LAK on r2SCAN geometries run on amorphous oxide of In and Zn in the atomic ratio 1:2, O atom (bonded to 2 In and 2 Zn; to 2 In and 1 Zn without the defect; 3.38 Å from the defect) at an O vacancy (charge +2; the missing O was bonded to 2 In and 2 Zn; nearest metals In at 2.4 Å, In at 2.4 Å, Zn at 2.5 Å, Zn at 2.5 Å and Zn at 2.8 Å) (remark: such values missed their lab check; a learned potential made the glass; includes a lasting rearrangement of the glass) finished: electric quadrupole coupling constant C_Q of the O-17 nucleus = 1.88 MHz
HSE06 on r2SCAN geometries run on amorphous In-Ga-Zn oxide (In:Ga:Zn = 1:3:6), O atom (bonded to 1 In, 1 Ga and 1 Zn; 3.11 Å from the defect) at an O vacancy holding two H (charge 0; as two H on metals; the missing O was bonded to 4 Zn; nearest metals Zn at 1.8 Å, Zn at 2.1 Å, Zn at 2.4 Å, Zn at 2.8 Å and Ga at 3.4 Å) (remark: such values missed their lab check; a learned potential made the glass) finished: electric quadrupole coupling constant C_Q of the O-17 nucleus = 3.58 MHz
HSE06 on r2SCAN geometries run on amorphous oxide of Ga and Zn in the atomic ratio 5:1, O atom (bonded to 3 Ga; 3.26 Å from the defect) at interstitial H (charge -1; as a hydroxyl; nearest metals Ga at 2.4 Å, Ga at 2.6 Å, Zn at 2.6 Å, Ga at 2.7 Å and Zn at 2.9 Å) (remark: such values missed their lab check; a learned potential made the glass; metals trap two of the electrons; includes a lasting rearrangement of the glass) finished: electric quadrupole coupling constant C_Q of the O-17 nucleus = 5.51 MHz
r2SCAN run on amorphous In-Ga oxide (In:Ga = 1:2), O atom (bonded to 3 Ga; 2.60 Å from the defect) at interstitial H (charge -1; as a hydroxyl; nearest metals Ga at 2.4 Å, Ga at 2.6 Å, In at 2.7 Å, Ga at 2.9 Å and In at 2.9 Å) (remark: such values missed their lab check; a learned potential made the glass; metals trap two of the electrons, and in HSE06 such forms are almost never as stable as charge +1; includes a lasting rearrangement of the glass) finished: electric quadrupole coupling constant C_Q of the O-17 nucleus = 6.07 MHz, η (EFG) = 0.19
HSE06 on r2SCAN geometries run on amorphous In-Zn oxide (In:Zn = 2:1), O atom (bonded to 4 In; 3.90 Å from the defect) at interstitial H (charge -1; as H on metal; nearest metals In at 1.8 Å, Zn at 2.2 Å, Zn at 2.5 Å, In at 2.7 Å and In at 3.0 Å) (remark: such values missed their lab check; a learned potential made the glass; usually not the lowest form at this charge; includes a lasting rearrangement of the glass) finished: electric quadrupole coupling constant C_Q of the O-17 nucleus = 1.88 MHz
r2SCAN run on amorphous In-Ga-Zn oxide (In:Ga:Zn = 2:3:1), O atom (bonded to 1 In, 1 Ga and 1 Zn; 2.69 Å from the defect) at interstitial H (charge -1; as a hydroxyl; nearest metals Zn at 2.4 Å, In at 2.5 Å, In at 2.5 Å, Ga at 2.7 Å and Ga at 2.7 Å) (remark: such values missed their lab check; a learned potential made the glass; metals trap two of the electrons, and in HSE06 such forms are almost never as stable as charge +1) finished: electric quadrupole coupling constant C_Q of the O-17 nucleus = 3.40 MHz, η (EFG) = 0.73
r2SCAN run on amorphous In-Ga-Zn oxide (In:Ga:Zn = 1:4:1), O atom (bonded to 3 Ga at 1.84 to 1.91 Å) (the 2nd highest in coupling of 3 such), defect-free, quenched sample 4 (remark: such values missed their lab check; a learned potential made the glass) finished: electric quadrupole coupling constant C_Q of the O-17 nucleus = 6.05 MHz, η (EFG) = 0.31
LAK on r2SCAN geometries run on amorphous In-Ga-Zn-O (In:Ga:Zn = 3:2:1), O atom (bonded to 3 In and 1 Ga; 3.68 Å from the defect) at interstitial H (charge -1; as a hydroxyl; nearest metals Ga at 2.4 Å, In at 2.8 Å, In at 3.0 Å, In at 3.2 Å and Ga at 3.2 Å) (remark: such values missed their lab check; a learned potential made the glass; it may ionize in a larger cell; metals trap two of the electrons, and in HSE06 such forms are almost never as stable as charge +1; includes a lasting rearrangement of the glass) finished: electric quadrupole coupling constant C_Q of the O-17 nucleus = 2.12 MHz
r2SCAN run on amorphous oxide of In and Zn in the atomic ratio 5:1, O atom (bonded to 4 In at 2.22 to 2.62 Å), defect-free, melt-quenched sample 7 (remark: such values missed their lab check; a learned potential made the glass; the sign means little, as η is near 1) finished: electric quadrupole coupling constant C_Q of the O-17 nucleus = -1.65 MHz, η (EFG) = 0.99
LAK on r2SCAN geometries run on amorphous In-Zn oxide (In:Zn = 1:1), O atom (bonded to 1 In and 3 Zn; 3.22 Å from the defect) at an O vacancy (charge 0; the missing O was bonded to 2 In and 2 Zn; nearest metals Zn at 1.7 Å, In at 1.8 Å, In at 2.1 Å, Zn at 2.3 Å and Zn at 3.0 Å) (remark: such values missed their lab check; a learned potential made the glass) finished: electric quadrupole coupling constant C_Q of the O-17 nucleus = 2.39 MHz
LAK on r2SCAN geometries run on amorphous oxide of In and Ga in the atomic ratio 1:1, O atom (bonded to 3 In and 1 Ga; 2.72 Å from the defect) at an O vacancy holding two H (charge +2; as one H on metal and a hydroxyl; the missing O was bonded to 3 Ga; nearest metals Ga at 1.9 Å, Ga at 2.0 Å, Ga at 2.4 Å, In at 3.3 Å and Ga at 3.3 Å) (remark: such values missed their lab check; a learned potential made the glass) finished: electric quadrupole coupling constant C_Q of the O-17 nucleus = -1.56 MHz
r2SCAN run on amorphous In-Zn oxide (In:Zn = 1:5), O atom (neighbours Zn at 1.98 Å (which has 4 O), Zn at 2.01 Å (4 O), Zn at 2.02 Å (4 O), Zn at 2.14 Å (4 O), Zn at 2.24 Å (4 O); 2.37 Å from the defect) at an O vacancy (charge +2; the missing O was bonded to 4 Zn; nearest metals Zn at 1.7 Å, Zn at 2.4 Å, Zn at 2.7 Å, Zn at 2.9 Å and In at 3.1 Å) (remark: such values missed their lab check; a learned potential made the glass; includes a lasting rearrangement of the glass) finished: electric quadrupole coupling constant C_Q of the O-17 nucleus = 1.61 MHz, η (EFG) = 0.74
r2SCAN run on amorphous In-Ga-Zn oxide (In:Ga:Zn = 5:1:6), O atom (bonded to 1 In and 2 Zn at 1.86 to 2.03 Å), defect-free, quenched sample 5 (remark: such values missed their lab check; a learned potential made the glass) finished: electric quadrupole coupling constant C_Q of the O-17 nucleus = 4.17 MHz, η (EFG) = 0.57
HSE06 on r2SCAN geometries run on a-Ga2O3, O atom (bonded to 3 Ga; 3.01 Å from the defect) (the higher in coupling of 2 such) at an O vacancy holding one H (charge -1; as H on metal; the missing O was bonded to 3 Ga; nearest metals Ga at 1.7 Å, Ga at 1.7 Å, Ga at 2.0 Å, Ga at 3.3 Å and Ga at 3.3 Å) (remark: such values missed their lab check; a learned potential made the glass; metals trap two of the electrons) finished: electric quadrupole coupling constant C_Q of the O-17 nucleus = 6.42 MHz
r2SCAN run on amorphous oxide of In and Ga in the atomic ratio 1:5, O atom (bonded to 3 Ga at 1.84 to 1.95 Å) (the lower in coupling of 2 such), defect-free, melt-quenched sample 7 (remark: such values missed their lab check; a learned potential made the glass) finished: electric quadrupole coupling constant C_Q of the O-17 nucleus = 5.14 MHz, η (EFG) = 0.15
LAK on r2SCAN geometries run on amorphous oxide of Ga and Zn in the atomic ratio 1:1, O atom (bonded to 3 Ga; 4.00 Å from the defect) at interstitial H (charge +1; as a hydroxyl; nearest metals Zn at 2.3 Å, Zn at 2.4 Å, Zn at 2.4 Å, Zn at 2.6 Å and Ga at 3.6 Å) (remark: such values missed their lab check; a learned potential made the glass) finished: electric quadrupole coupling constant C_Q of the O-17 nucleus = 4.46 MHz
HSE06 on r2SCAN geometries run on amorphous In-Ga oxide (In:Ga = 2:1), O atom (bonded to 4 In at 2.10 to 2.27 Å), defect-free, quenched sample 7 (remark: such values missed their lab check; a learned potential made the glass) finished: electric quadrupole coupling constant C_Q of the O-17 nucleus = 1.97 MHz
r2SCAN run on amorphous oxide of Ga and Zn in the atomic ratio 1:5, O atom (bonded to 4 Zn; 2.59 Å from the defect) at an O vacancy (charge 0; the missing O was bonded to 4 Zn; nearest metals Zn at 1.3 Å, Zn at 1.7 Å, Zn at 1.8 Å, Zn at 2.9 Å and Zn at 3.5 Å) (remark: such values missed their lab check; a learned potential made the glass) finished: electric quadrupole coupling constant C_Q of the O-17 nucleus = -1.88 MHz, η (EFG) = 0.57
LAK on r2SCAN geometries run on a-InGaZnO4, O atom (bonded to 1 Ga and 2 Zn; to 1 In, 1 Ga and 1 Zn without the defect; 3.83 Å from the defect) at an O vacancy with one H 2.3 Å away (charge -1; as H on metal; the missing O was bonded to 1 In and 2 Ga; the metals nearest to the vacant site are Ga at 1.5 Å, Zn at 1.6 Å, Zn at 2.3 Å, Ga at 2.5 Å and Ga at 3.0 Å) (remark: such values missed their lab check; a learned potential made the glass; metals trap two of the electrons, and in HSE06 such forms are almost never as stable as charge +1) finished: electric quadrupole coupling constant C_Q of the O-17 nucleus = 4.19 MHz
r2SCAN run on amorphous Ga-Zn oxide (Ga:Zn = 2:1), O atom (bonded to 3 Ga at 1.87 to 1.89 Å), defect-free, quenched sample 6 (remark: such values missed their lab check; a learned potential made the glass) finished: electric quadrupole coupling constant C_Q of the O-17 nucleus = 5.68 MHz, η (EFG) = 0.21
r2SCAN run on amorphous In-Ga-Zn-O (In:Ga:Zn = 10:1:1), O atom (neighbours In at 2.16 Å (which has 5 O), In at 2.18 Å (5 O), Zn at 2.22 Å (5 O), In at 2.29 Å (6 O); 2.15 Å from the defect) at an O vacancy (charge +2; the missing O was bonded to 2 In and 1 Zn; nearest metals Zn at 1.7 Å, In at 2.5 Å, In at 2.6 Å, In at 3.4 Å and In at 3.5 Å) (remark: such values missed their lab check; a learned potential made the glass) finished: electric quadrupole coupling constant C_Q of the O-17 nucleus = -2.89 MHz, η (EFG) = 0.50
HSE06 on r2SCAN geometries run on amorphous In-Ga-Zn oxide (In:Ga:Zn = 2:1:3), O atom (bonded to 1 In and 2 Ga at 1.86 to 2.19 Å), defect-free, quenched sample 5 (remark: such values missed their lab check; a learned potential made the glass) finished: electric quadrupole coupling constant C_Q of the O-17 nucleus = 5.36 MHz
r2SCAN run on amorphous In-Ga-Zn oxide (In:Ga:Zn = 3:1:1), O atom (bonded to 2 Ga and 1 Zn; 2.70 Å from the defect) at interstitial H (charge -1; as a hydroxyl; nearest metals Ga at 2.4 Å, Ga at 2.4 Å, In at 3.0 Å, In at 3.0 Å and Zn at 3.3 Å) (remark: such values missed their lab check; a learned potential made the glass; metals trap two of the electrons, and in HSE06 such forms are almost never as stable as charge +1; includes a lasting rearrangement of the glass) finished: electric quadrupole coupling constant C_Q of the O-17 nucleus = 5.76 MHz, η (EFG) = 0.38
r2SCAN run on amorphous In-Ga-Zn-O (In:Ga:Zn = 3:1:2), O atom (bonded to 2 In and 1 Zn; 2.14 Å from the defect) at interstitial H (charge -1; as a hydroxyl; nearest metals Zn at 2.6 Å, In at 2.8 Å, Ga at 2.8 Å, In at 2.8 Å and Zn at 2.9 Å) (remark: such values missed their lab check; a learned potential made the glass; it may ionize in a larger cell; metals trap two of the electrons, and in HSE06 such forms are almost never as stable as charge +1) finished: electric quadrupole coupling constant C_Q of the O-17 nucleus = 4.40 MHz, η (EFG) = 0.78
HSE06 on r2SCAN geometries run on amorphous In-Ga-Zn-O (In:Ga:Zn = 2:1:2), O atom (neighbours Zn at 2.01 Å (which has 5 O), In at 2.20 Å (6 O), In at 2.21 Å (6 O), In at 2.22 Å (4 O); 2.66 Å from the defect) at an O vacancy holding two H (charge 0; as two H on metals; the missing O was bonded to 3 In and 1 Zn; nearest metals In at 2.0 Å, Zn at 2.1 Å, In at 2.2 Å, In at 2.3 Å and Zn at 3.6 Å) (remark: such values missed their lab check; a learned potential made the glass) finished: electric quadrupole coupling constant C_Q of the O-17 nucleus = 3.32 MHz, η (EFG) = 0.65
r2SCAN run on amorphous In-Ga-Zn-O (In:Ga:Zn = 1:2:1), O atom (bonded to 1 In, 1 Ga and 1 Zn; 3.20 Å from the defect) at interstitial H (charge -1; as a hydroxyl; nearest metals Zn at 2.2 Å, Ga at 2.2 Å, In at 2.7 Å, Zn at 2.8 Å and Ga at 3.1 Å) (remark: such values missed their lab check; a learned potential made the glass; metals trap two of the electrons, and in HSE06 such forms are almost never as stable as charge +1) finished: electric quadrupole coupling constant C_Q of the O-17 nucleus = 4.88 MHz, η (EFG) = 0.47
r2SCAN run on amorphous oxide of In and Ga in the atomic ratio 3:1, O atom (bonded to 3 In and 1 Ga; 3.54 Å from the defect) at interstitial H (charge -1; as a hydroxyl; nearest metals In at 2.5 Å, In at 2.5 Å, In at 2.8 Å, In at 3.0 Å and In at 3.3 Å) (remark: such values missed their lab check; a learned potential made the glass; it may ionize in a larger cell; metals trap two of the electrons, and in HSE06 such forms are almost never as stable as charge +1; includes a lasting rearrangement of the glass) finished: electric quadrupole coupling constant C_Q of the O-17 nucleus = 2.19 MHz, η (EFG) = 0.13